Computed values

| formula | space group | system | theory | remark | result |
|---|---|---|---|---|---|
| VCo₃Al₂ | P4/mmm | - | LDA | - | electronic density of states near the Fermi level (within about 0.2 eV) 0.993 states/eV per atom; degree of spin polarisation around E_F 34.23 %; maximum site-projected spin moment 0.542 μB |
| RuIr₇ | Fm-3m | - | GGA-PBEsol | - | average volume per atom 13.9 Å³ per atom |
| InGa₂As₃ | P6₃mc | - | GGA-PBEsol | - | E_form -0.24 eV/atom |
| ordered Zr₀.₅Ti₀.₅As | R-3m | - | r²SCAN | - | average volume per atom 18.8 Å³ per atom |
| GaNbO4 | I-4 | - | r2SCAN+rVV10 | doubtful | direction-averaged hole mass m_h (harmonic mean) 4.837 mₑ |
| La₂AgAuIn₂Ga₄ | C2 | +1.6% biaxial strain in the (001) plane | r2SCAN+SOC | - | electronic density of states near the Fermi level (within about 0.2 eV) 0.279 states/eV per atom |
| B₂NP | Pmn2₁ | -0.75% uniaxial strain along [010] | r2SCAN0 | - | calculated VBM–CBM gap 2.16 eV |
| LaCuAl2Ga | I4mm | +3% biaxial strain in the (001) plane, other dimensions held | GGA-PBEsol | - | lowest zone-centre optic mode frequency (negative when imaginary) 96.09 cm⁻¹ |